DFT results

LAK run on In2GaAlAs4 [P3m1] finished: average volume per atom = 26.8 Å³ per atom